stepped Si(001)-(2×1) with nonrebonded SB steps, H-terminated except at the reaction site, reaction GaCl3(g) → GaCl2* + Cl* (dissociative adsorption) at two neighbouring atoms of a step's edge (bare Si and bare Si), A = 4.73 nm² per surface cell | rev-vdW-DF2//r²SCAN+rVV10 (remark: r2SCAN+rVV10 missed its lab check on barriers; a barrierless path may exist; a higher saddle may lie on the way; a spin crossing wasn't calculated; the saddle covers only a later part of the step) | activation barrier from the start of the path 0.00 eV | ΔE‡ measured from the infinitely separated reactants -2.48 eV | activation energy for the back reaction 0.43 eV | Ea,overall (largest energy increase from any state to a later one) 0.00 eV